Compound, Symmetry, System, Functional, Volume per atom [Å3/atom]
rhombohedral Ga4PAs2Sb, "R3m, rhombohedral", +3% isotropic strain within the (0001) plane, DFT-PBEsol, 24.5
Y8O8STe3, P4/mmm, at 4 GPa, PET-OMAD-S+D3(BJ) (machine-learned potential), 16.6